Simulation summary

- LaAu(CO3)2 (C2/c): DFT-r2SCAN electron–LO-phonon coupling constant αe 4.61, electron polaron stabilization energy 209 meV, αh 12.0, average energy of the polar longitudinal-optic modes 43 meV